With PBEsol, we obtain for Zn3STe2 (space group P1) a relative energy E_rel (reference: C222 ordering) of -6.096 meV atom⁻¹.

With HISS, we obtain for Au2Ni3PdTa2 (space group Ibam, orthorhombic) (ordered, space group Ibam, 50% unlike pairs) (remark: doubtful: it includes the strain energy of another functional's geometry) a relative energy E_rel (reference: C222 ordering) of -11.17 meV atom⁻¹.

Calculations on Nb2Si6Ta (space group I212121, orthorhombic) (ordered, space group I212121, 67% unlike pairs) with vdW-DF-cx (remark: doubtful: it includes the strain energy of another functional's geometry) yield a relative energy E_rel (reference: C222 ordering) of 0.030 meV atom⁻¹.

With BEEF-vdW, we obtain for Co3Lu2NiSi4 (space group I212121, orthorhombic) (remark: doubtful: it includes the strain energy of another functional's geometry) a relative energy E_rel (reference: C222 ordering) of 2.428 meV atom⁻¹.